Computed values

crystal	method	remark	result
Rh(CH2CHCH)(CO)2* fragmentation step giving Rh(CO)2* + CH2CHCH* on an Rh(111) slab	RPBE//rev-vdW-DF2	DFT didn't follow the whole path	activation barrier from the adsorbed reactant 0.61 eV
reaction Ir(CH2CHCHCH2)(Cp)* → Ir(Cp)* + CH2CHCHCH2* on Ir(111)	optB88-vdW//rev-vdW-DF2	the same calculation in rev-vdW-DF2 missed its lab check; only an estimate, as no saddle converged	activation barrier from the adsorbed reactant 0.69 eV; energy of the transition state relative to the gas-phase reactant -0.38 eV